Sc₄AsTe₂S (space group P2/m) was studied in r²SCAN, where its colour CIELAB (L*) equals 63, its colour CIELAB (a*) equals 5, its colour CIELAB (b*) equals 6 and its colour CIELAB (C*) equals 8.

GaAg₃Sr₂ (space group Fmmm) was studied in r²SCAN, where its electrons per atom (filled shells, Ag 4d) equals 9.9, its band centre from the Fermi level (filled shells, Ag 4d) equals -4.96 eV, its electrons per atom (filled shells, Ga 4s) equals 1.6, its band centre from the Fermi level (filled shells, Ga 4s) equals -6.11 eV, its electrons per atom (filled shells, Ga 4p) equals 2.9 and its band centre from the Fermi level (filled shells, Ga 4p) equals -1.71 eV.